{"formula": "antiperovskite AlTi3N", "xc": "r²SCAN", "ρ [g/cc]": 4.41, "signed distance to the hull of all other phases (positive above) [meV per atom]": 54, "cohesive energy of the solid [eV atom⁻¹]": 5.52, "density of states at the Fermi energy [per eV per atom]": 0.78}
{"formula": "IrNiTb2", "sg": "#11", "xc": "r²SCAN", "K0 [GPa]": 96}
{"formula": "calcium metaniobate", "sg": "#14", "xc": "r²SCAN", "ΔEf [eV atom⁻¹]": -3.12, "measured": "CaNb2O6 (Pbcn): formation enthalpy -2675.2 kJ/mol (298 K)"}
{"formula": "InSCl", "sg": "#59", "xc": "r²SCAN+rVV10, at 300 K with vibrations", "equilibrium volume at 300 K (r2SCAN + phonons) [Å³/atom]": 24.25}
{"formula": "MgHg3Se4", "sg": "P-43m", "xc": "r²SCAN", "G [GPa]": 14, "Young's modulus [GPa]": 39}
{"formula": "strontium zinc oxide", "sg": "#62", "xc": "r²SCAN", "ΔEf [eV atom⁻¹]": -2.32}
{"formula": "CuKTe2", "sg": "#14", "xc": "r²SCAN", "K0 [GPa]": 22}
{"formula": "Ga4ZnCa", "sg": "#63", "xc": "r²SCAN", "charge-current spin polarization Pj (majority spin positive) [%]": 0.00, "lowest plasma frequency ωp along any direction [eV]": 4.71, "maximum plasma frequency over all directions [eV]": 5.96, "ρλ product [10⁻¹⁶ Ω m²]": 15.8, "resistivity–mean free path product along the most favorable axis [10⁻¹⁶ Ω m²]": 13.2, "resistivity × electron MFP, worst axis [10⁻¹⁶ Ω m²]": 18.9}